1. Ba3CaMn4O12 in P-3m1: GGA-PBE (remark: not the ground state) magnetic moment per atom 0.6 μB per atom
2. ordered VS₁.₅Te₀.₅ in No. 44, in the unit cell of Mo₂S₃Te: DFT-LDA magnetic moment per atom 0.1 μB per atom
3. Fe2V2O7 in Fdd2: r²SCAN magnetic moment per atom 0.7 μB per atom
4. CePtSi₂ in No. 63, +1% (100) biaxial strain: GGA-PBE magnetic moment per atom 0.1 μB per atom
5. Li₂FeNiO₄ in No. 119, +1.6% (110) biaxial strain: vdW-DF-cx magnetic moment per atom 0.4 μB per atom
6. Co₇Cu in No. 12: WC magnetic moment per atom 1.4 μB per atom
7. MnFe3Pt2Pd2 in Pmmm: GGA-PBEsol magnetic moment per atom 1.7 μB per atom
8. Fe₇CoMnNi₅ in No. 99: r²SCAN magnetic moment per atom 1.9 μB per atom